## Ag₃PS₃ [R3c]
PBEsol results
computed bandgap: 0.99 eV

## (100)-oriented CuTi₅ surface [Cmmm], 4.0 Å thick layer
HSE12 results
computed bandgap: 0.00 eV

## (010)-oriented AsCoMg surface [Pnma], 9.8 Å thick layer
r2SCAN results
work function φ: 4.30 eV

## CuGaMg₂S₄ [I-42m], substitutional P on the S site (PS), sublattice concentration 1/16
PBEsol results
remark: doubtful
total spin moment per cell: 0.333 μ_B
max. atomic spin moment ms: 0.104 μ_B

## MoW₃ [P4/mmm], neutral antisite Mo on the W sublattice (MoW) (next to 4 Mo and 4 W), calculated in a cell of 32 atoms
HSEsol results
DOS near EF (about ±0.4 eV): 0.355 states/eV per atom

## Ir₄Mg₃Zr [Im-3m], neutral antisite Ir on the Zr sublattice (IrZr), 32-atom cell, chemical potentials of the pure elements
PBEsol results
remark: doubtful
formation energy E_f: 3.50 eV

## OZr₃ [R-3c], substitutional Nb on the Zr site (NbZr), sublattice concentration 1/24
PBEsol results
ΔE_sub: 0.85 eV

## Sb₆Se₂Te₇ [Cm], ultrathin sheet, thickness 1 layer
HSE06+D3 results
remark: doubtful
valence band maximum below the vacuum level: 5.19 eV

## face-centered cubic Au, Ir on a lattice site (IrAu), sublattice concentration 1/27
r2SCAN results
remark: doubtful
ΔE_sub: 1.21 eV

## Ca4MgNbO6 [C2/m]
optB86b-vdW results
remark: doubtful: it includes the strain energy of another functional's geometry
enthalpy of mixing ΔH_mix from the C2/m end members Mg₅NbO₆ and Ca₅NbO₆: 25.80 meV/atom

## AlFeMnMoV [R3m], neutral antisite vanadium on the Al sublattice, 35-atom cell, chemical potentials of the pure elements
LDA results
remark: doubtful: it includes the strain energy of another functional's geometry
formation energy E_f: 1.10 eV

## (001)-oriented PRhTa surface [Pnma], 3.6 Å thick layer
HISS results
DOS near EF (about ±0.2 eV): 0.521 states/eV per atom

## (001)-oriented ClNdTe surface [P4/nmm], 8.0 Å thick layer
PBEsol results
net magnetization: 1.00 Bohr magnetons per atom

## AlCo₂Fe [Fm-3m], substitutional Li on the Fe site (LiFe), sublattice concentration 1/8
r2SCAN results
ΔE_sub: 2.03 eV

## (110)-oriented IrMoTaTi surface [F-43m], 6.6 Å thick layer
HSE06 results
remark: doubtful: it includes the strain energy of another functional's geometry
E_surf: 3.15 J m-2

## (110)-oriented Ni₂W surface [Immm], 6.4 Å thick layer
PET-OMat-S (machine-learned potential) results
E_surf: 2.49 J m-2